crystal  symmetry  case  method  remark  largest local magnetic moment (spin contribution) [μB]  expt.
MoCl3 (molybdenum(III) chloride)  R-3c, #167  -  mBEEF  not the ground state  2.594  -
Cs2VI3F  Immm, #71  uniaxial strain ∥ [010]: +2%  MS1  -  2.693  -
M'-gadolinium orthotantalate  -  +4.5% shear deformation between [010] and [100]  M06-SX  -  6.889  -
calcium manganese chloride (CaMnCl6)  C2, #5  -  rVV10  -  2.791  -
rubidium vanadium bromide (RbVBr3)  P6_3/mmc, #194  -  HSE03  not the ground state  2.719  ordered moment = 1.53 μB (for V, neutron diffraction)
Mg3Mn3Se4Te2  P3m1, #156  -  HSE12  not the ground state  4.577  -
potassium cobalt oxide (KCoO2)  P4/nmm, #129  +2% isotropic strain within the (001) plane  DFT (LDA)  not the ground state  2.825  -
niobium vanadium bromide (NbVBr6)  I4/mmm, #139  -  DFT-PBEsol  doubtful  2.250  -